DFT results

When Fe5 Na3 O9 (P2_1, no. 4) is calculated with r2SCAN+U, the density is 3.43 g/cm³ and the energy above competing phases is 50 meV/atom.

We ran HSE06+D3 on PbBeF4 (P-3m1) and found that its calculated least direct gap is 6.42 eV, its density is 5.64 g/cm³ and its energy above competing phases is 122 meV/atom.

We ran r2SCAN on YRu2P2 (I4/mmm) and found that its calculated band gap is 0.0 eV.

We ran r2SCAN+rVV10 on La5C2I9 (P-1) and found that its net magnetic moment is 0.0 μB/atom.

When As1 Ca4 O1 Sb1 (I4mm, no. 107) is calculated with r2SCAN+rVV10, the lowest optical vibration at Γ is 92 cm⁻¹ and the highest vibration at Γ, with the longitudinal shift is 433 cm⁻¹.

We ran r2SCAN on KAg(CN)2 (P-31m) and found that its net magnetic moment is 0.0 μB/atom.

When Au2 O4 Sr1 (I4_1/a, no. 88) is calculated with PBE, the net magnetic moment is 0.0 μB/atom.

We ran r2SCAN on rhodium monoboride (P6_3/mmc, no. 194) and found that its formation energy is -0.4 eV/atom.

When As3 Mg2 Nb1 Ni2 (Imm2, no. 44) is calculated with r2SCAN, the density is 6.07 g/cm³, the energy above competing phases is 88 meV/atom, the cohesive energy is 3.99 eV/atom and the states at Fermi level is 0.24 per eV per atom.

When Fe1 Se1 Te1 (P2_13, no. 198) (treated as non-magnetic) is calculated with r2SCAN, the volume is 18 Å³/atom.

When As1 Gd2 Li1 S2 (Immm, no. 71) is calculated with r2SCAN, the formation energy is -1.9 eV/atom.

When MnB2O4 (Pc) is calculated with r2SCAN+U, the calculated band gap is 5.1 eV.

When Co1 Rb1 Te2 (P-1, no. 2) is calculated with r2SCAN+rVV10, the largest atomic moment is 2.17 μB, the magnetisation is 0.00 T and the lead of parallel spins over the best other order is -158 meV per magnetic atom.

When Ba2Mn3As4 (Ibam) is calculated with r2SCAN, the net magnetic moment is 0.0 μB/atom.

We ran r2SCAN on In1 Nb1 Os2 (Fm-3m, no. 225) and found that its calculated band gap is 0.0 eV.

When NiFeF6 (P-1) is calculated with r2SCAN+U, the formation energy is -2.2 eV/atom.

We ran HSE06 on CsAuThTe3 (Cmcm) and found that its calculated least direct gap is 1.58 eV.

When Sr2GeSe4 (Ama2) is calculated with r2SCAN+rVV10, the formation energy is -1.5 eV/atom.

When TlAsF6 (R-3) is calculated with an optimally tuned hybrid (PBE-based, with a spin-orbit correction), the calculated excess of the least direct gap over the band gap, by the optimally tuned hybrid is 0.13 eV.

When Fe7 N1 Rh1 (P4_2/mmc, no. 131) is calculated with r2SCAN, the volume is 12 Å³/atom.

We ran r2SCAN on Fe4RuRh3 (Cmmm) and found that its net magnetic moment is 2.3 μB/atom.

When potassium hexafluorophosphate (R-3, no. 148) is calculated with r2SCAN, the density is 2.95 g/cm³, the energy above competing phases is -194 meV/atom and the cohesive energy is 4.21 eV/atom. Experiment gives KPF6 (phase not stated) a density of 2.591 g/cm³.

We ran r2SCAN on Li3AuC4 (I4/mmm) and found that its density is 3.69 g/cm³, its energy above competing phases is 358 meV/atom and its cohesive energy is 4.67 eV/atom.

When thallium aluminum sulfate (R-3m, no. 166) is calculated with r2SCAN+rVV10, the volume is 13 Å³/atom.